Computed values

compound & space group & case & functional & remark & result \\
\hline
NbWMn4 & P-3m1 & (10-10) face, film thickness 12.2 Å & HSE06 & - & computed energy band gap 0.00 eV \\
Sc$_{6}$PtTe$_{2}$ & No. 157 & neutral scandium self-interstitial (Sc$_{i}$), 27-site supercell & r²SCAN & - & maximum host-atom displacement 1.093 Å \\
GaSH & No. 1 & sulfur-site arsenic (As$_{S}$) (site 1 of 2), on 1 of 8 sublattice sites & PET-OMat-S+D3(BJ) (machine-learned potential) & - & substitution energy E$_{sub}$ 1.88 eV \\
tetragonal SrTiO$_{3}$ & No. 140 & titanium-site silver (Ag$_{Ti}$), on 1 of 8 sublattice sites & HSE06 & - & substitution energy E$_{sub}$ 12.94 eV \\
Co$_{3}$AlSi$_{5}$ & No. 15 & (1 0 0)-oriented surface, film 11.4 angstroms in thickness & LDA & - & computed energy band gap 0.00 eV \\
Zr$_{2}$TaFe & No. 99 & - & HSE06 & - & magnetic moment per atom 0.39 Bohr magnetons per atom \\
hexagonal YGaO$_{3}$ & No. 185 & gallium-site rhodium (Rh$_{Ga}$), on 1 of 6 sublattice sites & r²SCAN & - & net spin magnetic moment per cell 2 μB; largest on-site spin moment 1.268 μB \\
Ca$_{2}$CdO$_{3}$ & No. 71 & (0 0 1)-oriented surface, film 10.0 angstroms in thickness & r2SCAN+D3(BJ) & - & specific surface energy 1.86 J/m² \\
RhAsTe & No. 198 & - & HSE06 & - & computed energy band gap 1.05 eV \\
YSc$_{2}$N$_{3}$ & No. 59 & (1 0 0)-oriented surface, film 4.9 angstroms in thickness & HSE06 & - & CBM depth below vacuum 2.75 eV \\
Sr$_{2}$OsRhO$_{6}$ & No. 148 & - & WC & doubtful: it includes the strain energy of another functional's geometry & formation enthalpy -1.79 eV per atom \\
NiAuIn$_{4}$ & No. 123 & - & PET-OMat-S (machine-learned potential) & - & formation enthalpy -0.19 eV per atom \\